DFT results

LuSnSbO6 [P312]
functional: r2SCAN
mass per unit volume: 7.42 g/cc
energy above the lowest-energy combination of other phases: 31 meV atom⁻¹
cohesive energy E<sub>c</sub>: 5.35 eV per atom

La<sub>3</sub>O<sub>12</sub>Sc<sub>4</sub>Y [No. 6]
functional: r2SCAN
mass per unit volume: 5.57 g/cc
energy above the lowest-energy combination of other phases: 13 meV atom⁻¹
cohesive energy E<sub>c</sub>: 7.13 eV per atom

nickel digermanide [No. 64]
functional: revTPSS
mass per unit volume: 7.76 g/cc
D(E<sub>F</sub>): 0.38 per eV per atom

silver tetrathioarsenate [No. 121]
functional: r2SCAN
mass per unit volume: 4.81 g/cc
energy above the lowest-energy combination of other phases: 10 meV atom⁻¹
cohesive energy E<sub>c</sub>: 3.05 eV per atom

NiO<sub>28</sub>Ti<sub>4</sub>V<sub>7</sub> [No. 146]
functional: r2SCAN
mass per unit volume: 2.77 g/cc
energy above the lowest-energy combination of other phases: 79 meV atom⁻¹
cohesive energy E<sub>c</sub>: 5.91 eV per atom

KLiO<sub>7</sub>S<sub>2</sub> [No. 2]
functional: r2SCAN
mass per unit volume: 2.58 g/cc
energy above the lowest-energy combination of other phases: -11 meV atom⁻¹
cohesive energy E<sub>c</sub>: 4.37 eV per atom

HgMg<sub>2</sub>Se<sub>4</sub>Zn [No. 121]
functional: r²SCAN+rVV10
mass per unit volume: 5.09 g/cc
energy above the lowest-energy combination of other phases: 26 meV atom⁻¹
cohesive energy E<sub>c</sub>: 3.08 eV per atom

Co<sub>3</sub>Ga<sub>2</sub>Y [No. 191]
functional: r2SCAN
mass per unit volume: 7.57 g/cc
energy above the lowest-energy combination of other phases: 76 meV atom⁻¹
cohesive energy E<sub>c</sub>: 4.31 eV per atom
D(E<sub>F</sub>): 0.56 per eV per atom

AlCa<sub>3</sub>FeO<sub>12</sub>Si<sub>3</sub> [No. 206]
functional: r²SCAN+U
mass per unit volume: 3.72 g/cc
energy above the lowest-energy combination of other phases: 3 meV atom⁻¹

CaO<sub>8</sub>ThV<sub>2</sub> [No. 119]
functional: r2SCAN
mass per unit volume: 4.90 g/cc
energy above the lowest-energy combination of other phases: -64 meV atom⁻¹
cohesive energy E<sub>c</sub>: 6.56 eV per atom

V18Cr18Ge18C17 [P-3m1], no spin
functional: r2SCAN
mass per unit volume: 6.88 g/cc
cohesive energy E<sub>c</sub>: 5.09 eV per atom
D(E<sub>F</sub>): 0.759 per eV per atom

As<sub>4</sub>BeMgSn<sub>2</sub> [No. 82]
functional: r2SCAN
mass per unit volume: 4.77 g/cc
energy above the lowest-energy combination of other phases: 23 meV atom⁻¹
cohesive energy E<sub>c</sub>: 3.25 eV per atom

Bi<sub>3</sub>LaTe<sub>6</sub> [No. 11]
functional: r²SCAN+rVV10
mass per unit volume: 7.11 g/cc
energy above the lowest-energy combination of other phases: 27 meV atom⁻¹
cohesive energy E<sub>c</sub>: 3.31 eV per atom

Mg<sub>2</sub>NSb [No. 194]
functional: r2SCAN
mass per unit volume: 4.61 g/cc
energy above the lowest-energy combination of other phases: 41 meV atom⁻¹
cohesive energy E<sub>c</sub>: 3.35 eV per atom
D(E<sub>F</sub>): 0.09 per eV per atom

Ta4Nb4Ru [I4/mmm]
functional: r2SCAN
mass per unit volume: 12.71 g/cc
energy above the lowest-energy combination of other phases: -7 meV atom⁻¹
cohesive energy E<sub>c</sub>: 7.22 eV per atom
D(E<sub>F</sub>): 1.00 per eV per atom

Zn11ZrMo12O48 [C2]
functional: r²SCANh
mass per unit volume: 5.75 g/cc

GaLiPt [No. 194]
functional: r2SCAN
mass per unit volume: 11.25 g/cc
energy above the lowest-energy combination of other phases: 88 meV atom⁻¹
cohesive energy E<sub>c</sub>: 4.03 eV per atom
D(E<sub>F</sub>): 0.23 per eV per atom

GaNiSr<sub>2</sub> [No. 38]
functional: r2SCAN
mass per unit volume: 4.40 g/cc
energy above the lowest-energy combination of other phases: 69 meV atom⁻¹
cohesive energy E<sub>c</sub>: 3.01 eV per atom
D(E<sub>F</sub>): 0.67 per eV per atom

BiSb24As7S48 [Cm]
functional: r2SCAN
mass per unit volume: 4.23 g/cc
energy above the lowest-energy combination of other phases: 17 meV atom⁻¹
cohesive energy E<sub>c</sub>: 3.08 eV per atom

TiFeB3 [Cmcm]
functional: r2SCAN
mass per unit volume: 5.40 g/cc
energy above the lowest-energy combination of other phases: 44 meV atom⁻¹
cohesive energy E<sub>c</sub>: 6.32 eV per atom
D(E<sub>F</sub>): 0.27 per eV per atom

BiGaSn<sub>2</sub> [No. 122]
functional: r2SCAN
mass per unit volume: 6.33 g/cc
energy above the lowest-energy combination of other phases: 50 meV atom⁻¹
cohesive energy E<sub>c</sub>: 2.87 eV per atom
D(E<sub>F</sub>): 0.09 per eV per atom

cadmium gallium oxide spinel
functional: r2SCAN
mass per unit volume: 6.57 g/cc
energy above the lowest-energy combination of other phases: -12 meV atom⁻¹
cohesive energy E<sub>c</sub>: 4.45 eV per atom
experiment: density 6.62 g/cm³ (spinel, X-ray density)

Rb3Au3Sb2 [R-3m]
functional: r²SCAN+rVV10
mass per unit volume: 7.02 g/cc
energy above the lowest-energy combination of other phases: -35 meV atom⁻¹
cohesive energy E<sub>c</sub>: 2.95 eV per atom

S<sub>2</sub>TeY<sub>4</sub> [No. 63]
functional: r²SCAN+rVV10
mass per unit volume: 5.31 g/cc
energy above the lowest-energy combination of other phases: 52 meV atom⁻¹
cohesive energy E<sub>c</sub>: 5.46 eV per atom
D(E<sub>F</sub>): 0.51 per eV per atom